First-principles data

formula	symmetry	system	functional	remark	result
V6GaSn	Pm-3	spins ferromagnetic	PW91	-	net spin moment 0.23 μB/atom
IrCo2RuSi4	Pm	-	MACE-MPA-0 (machine-learned potential)	without LO-TO splitting	ω_max(Γ) 397 cm^-1
Bi2 Cu2 In1 Pd2 Sn1	P3m1, no. 156	shear strain of +2.25% between the [1-100] and [0001] directions	DFT-LDA	-	computed bandgap 0.00 eV
Co1 Ni1	R-3m, no. 166	-	MACE-MPA-0 (machine-learned potential)	-	average volume per atom 11.0 Å³/atom
Si2 Ti1 W1	R-3m, no. 166	-	r²SCAN	-	DOS near EF (about ±0.2 eV) 0.463 states/eV per atom; average Fermi velocity 4.585 10⁵ m/s
Cl9 K3 Sb2	P321, no. 150	-3% equibiaxial strain in (0001)	r²SCAN	-	CBM effective mass 0.97 m_0
Al2 La1 O6 Ti1	P4/mmm, no. 123	-	r²SCAN	-	net spin moment 0.10 μB/atom
perovskite-type RbNbO3	Amm2, no. 38	-3% equibiaxial strain in (001)	PW91	-	computed minimum direct band gap 3.012 eV